Calculated properties

When a B–Ga defect pair (B(C)–Ga(Si)) in 4H-SiC in P63mc, No. 186 (lowest-energy structure taken separately for each charge) is calculated with hybrid DFT (HSE06) (remark: the pair may not be bound; not checked against measurements), the change in formation energy at a hydrostatic volume change of -1.5% (charge -2, Fermi level at the valence band top) is 214 meV, the change in formation energy at a hydrostatic volume change of +1.5% (charge -2, Fermi level at the valence band top) is -212 meV, the change in formation energy at -2% biaxial strain in the (001) plane (charge -2, Fermi level at the valence band top) is 350 meV, the change in formation energy at +2% biaxial strain in the (001) plane (charge -2, Fermi level at the valence band top) is -695 meV, the change in formation energy at -1% strain under uniaxial stress along [100] in the most favourable orientation (charge -2, Fermi level at the valence band top) is -38 meV and the change in formation energy at +1% strain under uniaxial stress along [100] in the most favourable orientation (charge -2, Fermi level at the valence band top) is -180 meV.

We ran hybrid DFT (HSE06) on an As–Be defect pair (As(C)–Be(C)) in C in Fd-3m, No. 227 (lowest-energy structure taken separately for each charge) and found that its change in formation energy at a hydrostatic volume change of -1.5% (charge -1, Fermi level at the valence band top) is 612 meV, its change in formation energy at a hydrostatic volume change of +1.5% (charge -1, Fermi level at the valence band top) is -602 meV, its change in formation energy at -2% biaxial strain in the (001) plane in the most favourable orientation (charge -1, Fermi level at the valence band top) is 1296 meV, its change in formation energy at +2% biaxial strain in the (001) plane in the most favourable orientation (charge -1, Fermi level at the valence band top) is -1660 meV, its change in formation energy at -1% strain under uniaxial stress along [110] in the most favourable orientation (charge -1, Fermi level at the valence band top) is 282 meV and its change in formation energy at +1% strain under uniaxial stress along [110] in the most favourable orientation (charge -1, Fermi level at the valence band top) is -434 meV.

We ran hybrid DFT (HSE06) on F on O's site next to Zr on La's site in hexagonal La2O3 in P-3m1 (in its lowest form at each charge) (remark: the supercell may bias an open shell's anisotropy; not checked against measurements) and found that its change in formation energy at a hydrostatic volume change of -1.5% (charge +1, Fermi level at the valence band top) is -18 meV, its change in formation energy at a hydrostatic volume change of +1.5% (charge +1, Fermi level at the valence band top) is 0 meV, its change in formation energy at -2% biaxial strain in the (001) plane (charge +1, Fermi level at the valence band top) is -51 meV, its change in formation energy at -1% strain under uniaxial stress along [100] in the most favourable orientation (charge +1, Fermi level at the valence band top) is -5 meV and its change in formation energy at +1% strain under uniaxial stress along [100] in the most favourable orientation (charge +1, Fermi level at the valence band top) is -24 meV.

When F on O's site next to Ge on Al's site in alpha-Al2O3 in R-3c (in its lowest form at each charge) is calculated with hybrid DFT (HSE06) (remark: the pair may not be bound; not checked against measurements), the change in formation energy at a hydrostatic volume change of -1.5% (charge +2, Fermi level at the valence band top) is 112 meV, the change in formation energy at a hydrostatic volume change of +1.5% (charge +2, Fermi level at the valence band top) is -111 meV, the change in formation energy at -2% biaxial strain in the (001) plane (charge +2, Fermi level at the valence band top) is 343 meV, the change in formation energy at +2% biaxial strain in the (001) plane (charge +2, Fermi level at the valence band top) is 81 meV, the change in formation energy at -1% strain under uniaxial stress along [100] in the most favourable orientation (charge +2, Fermi level at the valence band top) is 40 meV and the change in formation energy at +1% strain under uniaxial stress along [100] in the most favourable orientation (charge +2, Fermi level at the valence band top) is -19 meV.

We ran hybrid DFT (HSE06) on Ti substituting for Al in rhombohedral LaAlO3 (lowest-energy structure taken separately for each charge) (remark: rough, as the host's stress is far from linear; the supercell may bias an open shell's anisotropy; not checked against measurements) and found that its change in formation energy at a hydrostatic volume change of -1.5% (charge 0) is 169 meV, its change in formation energy at a hydrostatic volume change of +1.5% (charge 0) is -162 meV, its change in formation energy at +2% biaxial strain in the (001) plane (charge 0) is -446 meV, its change in formation energy at -1% strain under uniaxial stress along [100] in the most favourable orientation (charge 0) is 26 meV and its change in formation energy at +1% strain under uniaxial stress along [100] in the most favourable orientation (charge 0) is -48 meV.

When O on P's site next to Zn on Ga's site in zinc-blende GaP in F-43m (in its lowest form at each charge) is calculated with hybrid DFT (HSE06) (remark: the pair may not be bound; not checked against measurements), the change in formation energy at a hydrostatic volume change of -1.5% (charge -2, Fermi level at the valence band top) is -122 meV, the change in formation energy at a hydrostatic volume change of +1.5% (charge -2, Fermi level at the valence band top) is 106 meV, the change in formation energy at -2% biaxial strain in the (001) plane in the most favourable orientation (charge -2, Fermi level at the valence band top) is -564 meV, the change in formation energy at +2% biaxial strain in the (001) plane in the most favourable orientation (charge -2, Fermi level at the valence band top) is -226 meV, the change in formation energy at -1% strain under uniaxial stress along [110] in the most favourable orientation (charge -2, Fermi level at the valence band top) is -211 meV and the change in formation energy at +1% strain under uniaxial stress along [110] in the most favourable orientation (charge -2, Fermi level at the valence band top) is -122 meV.

We ran hybrid DFT (HSE06) on Cd on In's site next to S on P's site in zinc-blende InP in F-43m (in its lowest form at each charge) and found that its change in formation energy at a hydrostatic volume change of -1.5% (charge 0) is 4 meV, its change in formation energy at a hydrostatic volume change of +1.5% (charge 0) is -6 meV, its change in formation energy at -2% biaxial strain in the (001) plane in the most favourable orientation (charge 0) is -3 meV, its change in formation energy at +2% biaxial strain in the (001) plane in the most favourable orientation (charge 0) is -15 meV, its change in formation energy at -1% strain under uniaxial stress along [110] in the most favourable orientation (charge 0) is 0 meV and its change in formation energy at +1% strain under uniaxial stress along [110] in the most favourable orientation (charge 0) is -3 meV.

We ran hybrid DFT (HSE06) on Zr on Si's site next to a vacancy of O in alpha-quartz SiO2 in P3221 (in its lowest form at each charge) (remark: the supercell may bias an open shell's anisotropy; not checked against measurements) and found that its change in formation energy at a hydrostatic volume change of -1.5% (charge -1, Fermi level at the valence band top) is 59 meV, its change in formation energy at a hydrostatic volume change of +1.5% (charge -1, Fermi level at the valence band top) is -62 meV, its change in formation energy at -2% biaxial strain in the (001) plane (charge -1, Fermi level at the valence band top) is 138 meV, its change in formation energy at +2% biaxial strain in the (001) plane (charge -1, Fermi level at the valence band top) is -203 meV, its change in formation energy at -1% strain under uniaxial stress along [100] in the most favourable orientation (charge -1, Fermi level at the valence band top) is 13 meV and its change in formation energy at +1% strain under uniaxial stress along [100] in the most favourable orientation (charge -1, Fermi level at the valence band top) is -80 meV.

We ran hybrid DFT (HSE06) on a La–Y defect pair (La(Zr)–Y(Hf)) in ordered Hf0.5Zr0.5O2 in Pc, No. 7 (atomically ordered alloy, global-minimum geometry for each charge state q) (remark: the pair may not be bound; not checked against measurements) and found that its change in formation energy at a hydrostatic volume change of -1.5% (charge -2, Fermi level at the valence band top) is 453 meV, its change in formation energy at a hydrostatic volume change of +1.5% (charge -2, Fermi level at the valence band top) is -429 meV, its change in formation energy at -2% biaxial strain in the (001) plane (charge -2, Fermi level at the valence band top) is 772 meV, its change in formation energy at +2% biaxial strain in the (001) plane (charge -2, Fermi level at the valence band top) is -709 meV, its change in formation energy at -1% strain under uniaxial stress along [100] (charge -2, Fermi level at the valence band top) is 64 meV and its change in formation energy at +1% strain under uniaxial stress along [100] (charge -2, Fermi level at the valence band top) is -61 meV.

When a Ga–Ta defect pair (Ga(Zr)–Ta(Zr)) in m-ZrO2 (lowest-energy structure taken separately for each charge) is calculated with hybrid DFT (HSE06) (remark: not checked against measurements), the change in formation energy at a hydrostatic volume change of -1.5% (charge 0) is -119 meV, the change in formation energy at a hydrostatic volume change of +1.5% (charge 0) is 117 meV, the change in formation energy at -2% biaxial strain in the (001) plane (charge 0) is -460 meV, the change in formation energy at +2% biaxial strain in the (001) plane (charge 0) is 346 meV, the change in formation energy at -1% strain under uniaxial stress along [100] (charge 0) is -46 meV and the change in formation energy at +1% strain under uniaxial stress along [100] (charge 0) is 50 meV.

We ran hybrid DFT (HSE06) on Lu on Hf's site next to W on Hf's site in monoclinic HfO2 in P21/c (in its lowest form at each charge) (remark: the supercell may bias an open shell's anisotropy; not checked against measurements) and found that its change in formation energy at a hydrostatic volume change of -1.5% (charge 0) is 6 meV, its change in formation energy at a hydrostatic volume change of +1.5% (charge 0) is -5 meV, its change in formation energy at -2% biaxial strain in the (001) plane (charge 0) is -24 meV, its change in formation energy at +2% biaxial strain in the (001) plane (charge 0) is -12 meV, its change in formation energy at -1% strain under uniaxial stress along [100] (charge 0) is 2 meV and its change in formation energy at +1% strain under uniaxial stress along [100] (charge 0) is -3 meV.

When an As-vacancy complex (As(Ge)–V(Ge)) in Ge (lowest-energy structure taken separately for each charge) is calculated with hybrid DFT (HSE06), the change in formation energy at a hydrostatic volume change of -1.5% (charge -2, Fermi level at the valence band top) is -127 meV, the change in formation energy at a hydrostatic volume change of +1.5% (charge -2, Fermi level at the valence band top) is 106 meV, the change in formation energy at -2% biaxial strain in the (001) plane in the most favourable orientation (charge -2, Fermi level at the valence band top) is -562 meV, the change in formation energy at +2% biaxial strain in the (001) plane in the most favourable orientation (charge -2, Fermi level at the valence band top) is -278 meV, the change in formation energy at -1% strain under uniaxial stress along [110] in the most favourable orientation (charge -2, Fermi level at the valence band top) is -271 meV and the change in formation energy at +1% strain under uniaxial stress along [110] in the most favourable orientation (charge -2, Fermi level at the valence band top) is -77 meV.